Within PBEsol (partly with r2SCAN force constants) + T-matrix and Boltzmann transport, I(C) in zinc-blende silicon carbide (charge +1, no free-carrier scattering, 1e20 defects/cm³) (remark: the same calculation in r2SCAN missed its lab check on dopants that give free carriers; from a small supercell, whose images affect the defect strongly) is found to have an average inverse relaxation time for phonon-defect scattering at 2 THz (mass term only) of 1.8 ns⁻¹, an average inverse relaxation time for phonon-defect scattering at 3 THz (mass term only) of 16 ns⁻¹, an average inverse relaxation time for phonon-defect scattering at 4 THz (mass term only) of 170 ns⁻¹, an average inverse relaxation time for phonon-defect scattering at 6 THz (mass term only) of 190 ns⁻¹, an average inverse relaxation time for phonon-defect scattering at 8 THz (mass term only) of 74 ns⁻¹ and an average inverse relaxation time for phonon-defect scattering at 12 THz (mass term only) of 88 ns⁻¹.
Gd(Zn) in indium gallium zinc oxide (ZnInGaO4) [R3m] (ordered model, charge +1, no free-carrier scattering, 1e20 defects/cm³) was studied in HSE06 (partly with r2SCAN force constants) + T-matrix and Boltzmann transport (remark: the same calculation in r2SCAN missed its lab check on dopants that give free carriers; the real, disordered material conducts heat much less well), where its average inverse relaxation time for phonon-defect scattering at 0.5 THz (mass term only) equals 0.010 ns⁻¹, its average inverse relaxation time for phonon-defect scattering at 1 THz (mass term only) equals 0.21 ns⁻¹, its average inverse relaxation time for phonon-defect scattering at 1.5 THz (mass term only) equals 1.7 ns⁻¹, its average inverse relaxation time for phonon-defect scattering at 2 THz (mass term only) equals 12 ns⁻¹, its average inverse relaxation time for phonon-defect scattering at 3 THz (mass term only) equals 39 ns⁻¹ and its average inverse relaxation time for phonon-defect scattering at 4 THz (mass term only) equals 46 ns⁻¹.